Calculated properties

Crystal, Space group, System, Theory, Refractive index at 589 nm with excitons, lab value
ordered Mg0.625Cd0.125Zn0.25O, "P4/mmm, No. 123", -, G0W0+BSE, 1.951, -
K2ScInO4, "P2/m, No. 10", same cell size and shape as K2TlInO4, G0W0+BSE, 1.976, -
YHBrI, "P63mc, No. 186", pressure: 1 GPa, G0W0+BSE, 2.309, -
3C-SiC, "F-43m, No. 216", "ε_biax = +4.5% in the (111) plane, all other strains zero", HSE06+BSE, 2.839, "unstrained SiC (zincblende, F-43m): refractive index 2.6"
ZnB2GeO6, "R-3, No. 148", -, HSE06+BSE, 1.926, -
Be3ZnS2Se2, "R3m, No. 160", -, HSE06+BSE, 2.469, -
ordered Mg0.5Zn0.5O, "R-3m, No. 166", sheared by +1.8% between the [0001] and [11-20] axes, HSE06+BSE, 2.023, -
K2NiF4-type Ca2SiO4, I4/mmm, -, HSE06+BSE, 1.965, "Ca2SiO4 (larnite): refractive index 1.715 (at 589 nm, single tabulated value)"
NaBaSF, P4/nmm, -, HSE06+BSE, 2.118, -
BaGeO3, "R-3, No. 148", biaxially strained by +1% in the (11-20) plane, HSE06+BSE, 2.077, "unstrained BaGeO3 (hexagonal): refractive index 1.678 (at 589 nm, least principal value)"
AlN, Fm-3m, -, G0W0+BSE, 2.372, AlN (P63mc): refractive index 2.1 (infrared)
ordered Na1.5Li0.5Se, "P-4m2, No. 115", -, HSE06+BSE, 2.433, -
ScSbO4, "Cmmm, No. 65", "ε_[010] = -1.6%, uniaxial", HSE06+BSE, 2.061, -
BaZnBO3F, "P-6, No. 174", biaxially strained by +2% in the (11-20) plane, HSE06+BSE, 1.799, -
ordered ZnAl0.5Ga1.5O4, "R-3m, No. 166", -, G0W0+BSE, 1.900, -
t-ZrO2, -, -, HSE06+BSE, 2.321, "ZrO2 (tetragonal, P42/nmc): refractive index 2.05 (film, visible region, approximate)"